With B3LYP-D4/C-PCM with 12 explicit outer waters, we obtain for [TaO(C5H7O2)2(OH)](aq) (octahedral, singlet, ligand bound by 4 carbonyl O; ligand, in any protonation state: acetylacetonate) a ⟨r(Ta–O_carbonyl)⟩ of 2.101 Å, an average Ta–O(oxo) bond length of 1.798 Å, a mean Ta–OH bond distance of 1.927 Å, a number of H-bonds donated by the solute to the outer waters of 1 and a count of accepted hydrogen bonds from outer-sphere water of 5.